First-principles data

crystal	system	functional	remark	Bader atomic charge q(Ir) in the electronic ground state [e]	atoms-in-molecules (AIM) charge on Ir with the core vacancy present and its charge counted [e]
bare (111)-oriented iridium surface	surface Ir atom (bonded to H and 9 Ir; 0.1 Å above the adsorbate-free surface's top heavy atom) beside the adsorbed product of the step GeH4 → GeH3* + H*, θ = 0.98 nm⁻²	r²SCAN on r²SCAN+rVV10 geometries	the product may have lower forms	-0.03	-0.21